{"formula": "TiN(100) (clean surface)", "case": "C atom (bonded to N and 2 C; 3.3 Å above the adsorbate-free surface's top heavy atom) of intact adsorbed benzotriazole, coverage 0.86 per nm²", "xc": "r2SCAN ΔSCF on r2SCAN+rVV10 geometries", "remark": "not checked against measurements", "core-level C 1s binding-energy shift (relative to C bonded to N and 2 C in gaseous benzotriazole, 1.38, 1.40 and 1.41 Å from its heavy neighbours, after adding the adsorbate-free surface's work function) [eV]": -2.41, "initial-state part of the C 1s shift (relative to C bonded to N and 2 C in gaseous benzotriazole, 1.38, 1.40 and 1.41 Å from its heavy neighbours, after adding the adsorbate-free surface's work function) [eV]": 0.10, "final-state (screening) part of the C 1s shift (relative to C bonded to N and 2 C in gaseous benzotriazole, 1.38, 1.40 and 1.41 Å from its heavy neighbours, after adding the adsorbate-free surface's work function) [eV]": -2.51}
{"formula": "monoclinic HfO₂", "sg": "P2₁/c", "case": "Hᵢ-C_O associate, charge -1, on the O site with 4 Hf at 2.14 to 2.25 Å, atom: C with 1 H at 1.11 Å, 4 Hf at 2.16 to 2.25 Å and 4 O at 2.65 to 2.77 Å, part of the defect", "xc": "HSE06 ΔSCF on r2SCAN geometries", "remark": "such values missed their lab check", "core-level C 1s binding-energy shift (relative to interstitial C at charge +4) [eV]": -11.17}
{"formula": "RuAl(110) (clean surface)", "case": "C atom (bonded to 3 H and C; one of 2 alike) of intact adsorbed ZnEt2, coverage 1.00 per nm²", "xc": "RPBE ΔSCF on r2SCAN+rVV10 geometries", "remark": "not checked against measurements; at best metastable, as a reacted form is lower", "core-level C 1s binding-energy shift (relative to C bonded to 3 H and C in gaseous ZnEt2, after adding the adsorbate-free surface's work function) [eV]": -1.33}
{"formula": "a-SiO₂ with OH coverage of 4.1 nm⁻²", "case": "C atom (in a molecule with no bond to the surface; bonded to 2 H and 2 C) of intact adsorbed (3-aminopropyl)triethoxysilane, coverage 0.69 per nm²", "xc": "PBEsol ΔSCF on r2SCAN+rVV10 geometries", "remark": "not checked against measurements; one small patch, and a learned potential made the glass; the surface is metastable, as it has a lower form", "core-level C 1s binding-energy shift (relative to C bonded to 2 H and 2 C in gaseous APTES) [eV]": 0.40}
{"formula": "bare (110)-oriented molybdenum surface", "case": "C atom (bonded to 3 C) of intact adsorbed Pt(MeCp)Me3, coverage 0.89 per nm²", "xc": "PBEsol ΔSCF on r2SCAN+rVV10 geometries", "remark": "not checked against measurements; partly dissociated, with a bond stretched by over 18%", "core-level C 1s binding-energy shift (relative to C bonded to 3 C and Pt in gaseous Pt(MeCp)Me3, after adding the adsorbate-free surface's work function) [eV]": -1.95}
{"formula": "O(2×2)/Ru(0001) surface with hcp-site O at 1/4 ML coverage", "case": "C atom (bonded to 2 H and 2 C; one of 2 alike) of intact adsorbed BuSH, coverage 0.99 per nm²", "xc": "PBEsol ΔSCF on r2SCAN+rVV10 geometries", "remark": "not checked against measurements; the hole is probably overscreened in this small cell", "core-level C 1s binding-energy shift (relative to C bonded to 2 H and 2 C in gaseous BuSH, 1.52 and 1.53 Å from its heavy neighbours, after adding the adsorbate-free surface's work function) [eV]": -0.73}
{"formula": "hydroxylated (0001) surface of wurtzite ZnO with 5.6 bridging OH groups per nm²", "case": "C atom (in C6H18N3Sn; bonded to 3 H and N; one of 6 alike) of the adsorbed product of the step O-H* + Sn(NMe2)4 → O-Sn(NMe2)3* + HNMe2, coverage 0.92 per nm²", "xc": "HSE06 ΔSCF on r2SCAN+rVV10 geometries", "remark": "not checked against measurements; the slab has an unscreened polarization field; the product may have lower forms", "core-level C 1s binding-energy shift (relative to C bonded to 3 H and N in gaseous Sn(NMe2)4) [eV]": -2.00}
{"formula": "bare CoSi2(111), ending in a Si-Co-Si trilayer", "case": "C atom (bonded to O and 2 C, and to Co of the surface) of intact adsorbed hexafluoroacetylacetone (enol), coverage 0.91 per nm²", "xc": "PBEsol ΔSCF on r2SCAN+rVV10 geometries", "remark": "not checked against measurements", "core-level C 1s binding-energy shift (relative to C bonded to O and 2 C in gaseous Hhfac, 1.23, 1.43 and 1.54 Å from its heavy neighbours, after adding the adsorbate-free surface's work function) [eV]": -3.26}
{"formula": "bare amorphous InGaZnO₄ substrate", "case": "C atom (in C4H10Al; bonded to 3 H and C; C-C 1.54 Å) of reacted AlEt3 (split into C4H10Al (on O) and C2H5 (on Ga)), coverage 0.86 per nm²", "xc": "HSE06 ΔSCF on r2SCAN+rVV10 geometries", "remark": "not checked against measurements; one small patch, and a learned potential made the glass; other products may be lower", "core-level C 1s binding-energy shift (relative to C bonded to 3 H and C in gaseous AlEt3) [eV]": -0.03}
{"formula": "AlN(101̄0) (clean surface)", "case": "C atom (bonded to 2 C and O) of intact adsorbed acetylacetone (enol), coverage 1.08 per nm²", "xc": "PBEsol ΔSCF on r2SCAN+rVV10 geometries", "remark": "not checked against measurements; at best metastable, as a reacted form is lower", "core-level C 1s binding-energy shift (relative to C bonded to O and 2 C in gaseous Hacac, 1.25, 1.43 and 1.50 Å from its heavy neighbours) [eV]": -1.83}
{"formula": "bare (111)-oriented copper surface", "case": "C atom (bonded to 3 H and C; one of 2 alike) of intact adsorbed iPrOH, coverage 1.14 per nm²", "xc": "r2SCAN ΔSCF on r2SCAN+rVV10 geometries", "remark": "not checked against measurements; the hole is probably overscreened in this small cell", "core-level C 1s binding-energy shift (relative to C bonded to 3 H and C in gaseous iPrOH, after adding the adsorbate-free surface's work function) [eV]": -0.83, "final-state (screening) part of the C 1s shift (relative to C bonded to 3 H and C in gaseous iPrOH, after adding the adsorbate-free surface's work function) [eV]": -1.96}
{"formula": "bare monoclinic ZrO2(-111)", "case": "C atom (in C2H6N; bonded to 3 H and N; C-N 1.43 Å) of reacted Zr(NMe2)4 (split into C6H18N3Zr (on O and Zr) and C2H6N (on Zr)), coverage 0.75 per nm²", "xc": "r2SCAN ΔSCF on r2SCAN+rVV10 geometries", "remark": "not checked against measurements; other products may be lower", "core-level C 1s binding-energy shift (relative to C bonded to 3 H and N in gaseous Zr(NMe2)4) [eV]": -0.60, "initial-state part of the C 1s shift (relative to C bonded to 3 H and N in gaseous Zr(NMe2)4) [eV]": 0.74, "final-state (screening) part of the C 1s shift (relative to C bonded to 3 H and N in gaseous Zr(NMe2)4) [eV]": -1.34}
{"formula": "clean (001)-oriented C54 TiSi₂ surface", "case": "C atom (bonded to H, C and N) of intact adsorbed pyridine, coverage 0.64 per nm²", "xc": "PBEsol ΔSCF on r2SCAN+rVV10 geometries", "remark": "not checked against measurements; the thin slab distorts; the surface is metastable, as it has a lower form", "core-level C 1s binding-energy shift (relative to C bonded to H, N and C in gaseous pyridine, after adding the adsorbate-free surface's work function) [eV]": -2.70}
{"formula": "surface-hydroxylated (0001) α-Al₂O₃ (areal density of bridging OH = 15.3 nm⁻²)", "case": "C atom (in a molecule with no bond to the surface; bonded to 3 H and C) of intact adsorbed acetic acid, coverage 0.73 per nm²", "xc": "PBEsol ΔSCF on r2SCAN+rVV10 geometries", "remark": "not checked against measurements", "core-level C 1s binding-energy shift (relative to C bonded to 3 H and C in gaseous AcOH) [eV]": -1.20}
{"formula": "Al₂O₃/4H-SiC(0001)", "case": "C atom (bonded to 4 Si at 1.89 to 1.91 Å; 5.9 Å into the 4H-SiC from the interface at the C face (000-1) of 4H-SiC) in a stack", "xc": "HSE06 ΔSCF", "remark": "atoms' shifts narrowly missed their lab check; one small model of the interface", "core-level C 1s binding-energy shift (relative to the mean line inside the 4H-SiC) [eV]": 0.03}
{"formula": "nitrided SiO₂ film on the polar 4H-SiC surfaces", "case": "C atom (bonded to 4 Si at 1.85 to 1.97 Å; 3.7 Å from the defect's centre; 3.9 Å into the 4H-SiC from the interface at the Si face (0001) of 4H-SiC) at interstitial H (charge -1; 2.5 Å into the 4H-SiC from the interface at the Si face (0001) of 4H-SiC) in a stack", "xc": "HSE06 ΔSCF", "remark": "atoms' shifts narrowly missed their lab check; one small model of the interface", "core-level C 1s binding-energy shift (relative to the same atom without the defect) [eV]": -0.61}
{"formula": "a-Si₃N₄ with 4.3 NH₂/nm² and 4.3 NH/nm²", "case": "C atom (bonded to 3 H and C) of intact adsorbed butanal, coverage 0.86 per nm²", "xc": "PBEsol ΔSCF on r2SCAN+rVV10 geometries", "remark": "not checked against measurements; one small patch, and a learned potential made the glass; the surface is metastable, as it has a lower form; at best metastable, as a reacted form is lower", "core-level C 1s binding-energy shift (relative to C bonded to 3 H and C in gaseous butanal) [eV]": -1.15}
{"formula": "bare (0001)-oriented cobalt surface", "case": "C atom (in C5MoO5; bonded to O and Mo, and to 3 Co of the surface; one of 2 alike) of reacted Mo(CO)6 (split into C5MoO5 (on Co) and CO (on Co)), coverage 1.19 per nm²", "xc": "r2SCAN ΔSCF on r2SCAN+rVV10 geometries", "remark": "not checked against measurements; other products may be lower", "core-level C 1s binding-energy shift (relative to C bonded to O and Mo in gaseous hexacarbonylmolybdenum, after adding the adsorbate-free surface's work function) [eV]": -3.24, "initial-state part of the C 1s shift (relative to C bonded to O and Mo in gaseous hexacarbonylmolybdenum, after adding the adsorbate-free surface's work function) [eV]": -0.02, "final-state (screening) part of the C 1s shift (relative to C bonded to O and Mo in gaseous hexacarbonylmolybdenum, after adding the adsorbate-free surface's work function) [eV]": -3.22}
{"formula": "bare NiSi(010), in the setting Pnma, whose b is the shortest axis", "case": "C atom (in C2H3O; bonded to O and C, and to Si and Ni of the surface) of reacted acetic acid (split into C2H3O (on Ni and Si) and OH (on Si)), coverage 0.89 per nm²", "xc": "r2SCAN ΔSCF on r2SCAN+rVV10 geometries", "remark": "not checked against measurements; the thin slab distorts; the surface is metastable, as it has a lower form; other products may be lower", "core-level C 1s binding-energy shift (relative to C bonded to 2 O and C in gaseous AcOH, after adding the adsorbate-free surface's work function) [eV]": -6.20, "initial-state part of the C 1s shift (relative to C bonded to 2 O and C in gaseous AcOH, after adding the adsorbate-free surface's work function) [eV]": -1.14, "final-state (screening) part of the C 1s shift (relative to C bonded to 2 O and C in gaseous AcOH, after adding the adsorbate-free surface's work function) [eV]": -5.06}
{"formula": "bare (111)-oriented platinum surface", "case": "C atom (in C3H9Si; bonded to 3 H and Si; one of 3 alike) of the adsorbed product of the step SiMe3(NMe2) → SiMe3* + NMe2*, coverage 0.94 per nm²", "xc": "PBEsol ΔSCF on r2SCAN+rVV10 geometries", "remark": "not checked against measurements; the program warned about the relaxation's electronic state; the product may have lower forms", "core-level C 1s binding-energy shift (relative to C bonded to 3 H and Si in gaseous SiMe3(NMe2), after adding the adsorbate-free surface's work function) [eV]": -0.80}
{"formula": "bare W(110)", "case": "C atom (in CH3; bonded to 3 H, and to 3 W of the surface) of reacted SiMe3(NHSiMe3) (split into C5H16NSi2 (on W) and CH3 (on W)), coverage 0.88 per nm²", "xc": "RPBE ΔSCF on r2SCAN+rVV10 geometries", "remark": "not checked against measurements; other products may be lower", "core-level C 1s binding-energy shift (relative to C bonded to 3 H and Si in gaseous SiMe3(NHSiMe3), after adding the adsorbate-free surface's work function) [eV]": -0.47}
{"formula": "HfZrO4", "sg": "Pc", "case": "C on O's site next to interstitial H, polar orthorhombic phase, Hf and Zr in alternate (001) planes, charge -3, on the O site with 2 Hf at 2.13 to 2.25 Å and 2 Zr at 2.13 to 2.26 Å, atom: C with 2 Zr at 2.09 to 2.12 Å, 2 Hf at 2.10 to 2.15 Å and 3 O at 2.67 to 2.71 Å, part of the defect", "xc": "HSE06 ΔSCF on r2SCAN geometries", "remark": "such values missed their lab check", "core-level C 1s binding-energy shift (relative to C on O's site at charge -2) [eV]": -0.01}
{"formula": "clean Si(100)-p(2×2) with buckled dimers", "case": "C atom (bonded to H, N and 2 C; one of 2 alike) of intact adsorbed SiH3(NiPr2), coverage 0.85 per nm²", "xc": "PBEsol ΔSCF on r2SCAN+rVV10 geometries", "remark": "not checked against measurements; at best metastable, as a reacted form is lower", "core-level C 1s binding-energy shift (relative to C bonded to H, N and 2 C in gaseous SiH3(NiPr2)) [eV]": -0.32}
{"formula": "NiAl(110) (clean surface)", "case": "C atom (in CH3; bonded to 3 H, and to Al and 2 Ni of the surface) of reacted GaMe3 (split into C2H6Ga (on Ni) and CH3 (on Al and Ni)), coverage 1.08 per nm²", "xc": "PBEsol ΔSCF on r2SCAN+rVV10 geometries", "remark": "not checked against measurements; other products may be lower", "core-level C 1s binding-energy shift (relative to C bonded to 3 H and Ga in gaseous GaMe3, after adding the adsorbate-free surface's work function) [eV]": -0.68}
{"formula": "bare Rh(111)", "case": "C atom (in CH3; bonded to 3 H, and to 3 Rh of the surface) of reacted AlMe2(OiPr) (split into C4H10AlO (on Rh) and CH3 (on Rh)), coverage 1.01 per nm²", "xc": "r2SCAN ΔSCF on r2SCAN+rVV10 geometries", "remark": "not checked against measurements; other products may be lower", "core-level C 1s binding-energy shift (relative to C bonded to 3 H and Al in gaseous AlMe2(OiPr), after adding the adsorbate-free surface's work function) [eV]": -0.40, "initial-state part of the C 1s shift (relative to C bonded to 3 H and Al in gaseous AlMe2(OiPr), after adding the adsorbate-free surface's work function) [eV]": 2.97, "final-state (screening) part of the C 1s shift (relative to C bonded to 3 H and Al in gaseous AlMe2(OiPr), after adding the adsorbate-free surface's work function) [eV]": -3.37}